Calculated properties

Compound	Space group	System	Functional	Result
Zr2SrBaO6	Imm2	-3% biaxial (010) strain at constant perpendicular cell length	SevenNet-l3i5+D3(BJ) (machine-learned potential)	energy relative to the unstrained cell 34.31 meV/atom; mean in-plane stress, positive in tension -13.43 GPa
Sn3Si7	R3m	-2.4% biaxial (0001) strain at constant perpendicular cell length	GFN1-xTB (tight binding)	energy relative to the unstrained cell 15.46 meV/atom; mean in-plane stress, positive in tension -4.415 GPa
In4S5Se	C2	uniaxial [100] strain of +1%	PET-OMAD-S (machine-learned potential)	energy relative to the unstrained cell 0.491 meV/atom; uniaxial stress, positive in tension 0.687 GPa
SiNb2N3	P-3m1	-1.2% biaxial strain parallel to (0001)	SevenNet-l3i5 (machine-learned potential)	energy relative to the unstrained cell 5.442 meV/atom; mean in-plane stress, positive in tension -7.397 GPa